Calculated properties

- monoclinic hafnium dioxide (P21/c), nearest-neighbor La_Hf–V_O pair, O sublattice position coordinated by 3 Hf atoms, mean separation 2.08 Å, total spin magnetization 0 μB (charge state +1), 1 μB (charge state 0): DFT-HSE06 (remark: such values missed their lab check) Franck–Condon relaxation energy in charge state +1 after a vertical transition from charge state 0 1.22 eV, Huang-Rhys parameter for charge state +1, from the relaxed geometry of charge state 0 40, effective phonon energy ħΩ in charge state +1, along the +1/0 configuration coordinate 26 meV, Franck–Condon relaxation energy in charge state 0 after a vertical transition from charge state +1 1.27 eV, Huang-Rhys parameter for charge state 0, from the relaxed geometry of charge state +1 38, effective phonon energy ħΩ in charge state 0, along the +1/0 configuration coordinate 29 meV